Formula, Symmetry, System, Method, Result
MoRe3Al2, P4mm, -, r²SCAN, G-modulus 137 GPa; Young's modulus E 349 GPa
Pd2PtAl6, I4/mcm, -, r²SCAN, heat of formation -0.59 eV per atom
Zr4TlC2, P63/mmc, neutral C vacancy, r²SCAN, total magnetic moment change ΔM upon vacancy formation 0.63 μ_B
Li3IrPt4, P3m1, -, r2SCAN+rVV10, volume per atom 13.9 Å^3/atom
Nb3Ru, Fm-3m, (211) surface plane, r²SCAN, E_vac − E_F 3.84 eV
Dy4InGa3O12, Ia-3, -, r²SCAN, G-modulus 71 GPa; Young's modulus E 185 GPa
SrBiO2, P21/m, -, "a learned potential, on a structure that the potential relaxed and DFT didn't", "mean atomic volume of the structure optimised with a machine-learned potential and not with DFT 20.71 Å^3/atom; energy of formation ΔE_f from a machine-learned interatomic potential at the geometry optimized with that potential rather than DFT -2.040 eV per atom; MLIP energy above competing phases (MLIP-relaxed structure, no DFT relaxation) 74 meV/atom"
PtZn3, I4/mmm, -, r2SCAN+rVV10, G-modulus 58 GPa; Young's modulus E 156 GPa
CsBe8Hf8Te8, P2/m, -, r2SCAN+rVV10, net magnetization 0.00 μ_B/atom
Sc2Ru5RhAl4, P-3m1, -, SCAN, density 7.92 g/cc; N(E_F) 0.79 per eV per atom
Sc5Th2Zr3C2N8, Cm, -, r²SCAN, net magnetization 0.00 μ_B/atom
CsTa3Mo6Si18N36, P-6m2, -, "a learned potential, on a structure that the potential relaxed and DFT didn't", "mean atomic volume of the structure optimised with a machine-learned potential and not with DFT 13.16 Å^3/atom; energy of formation ΔE_f from a machine-learned interatomic potential at the geometry optimized with that potential rather than DFT -1.066 eV per atom; MLIP energy above competing phases (MLIP-relaxed structure, no DFT relaxation) 10 meV/atom"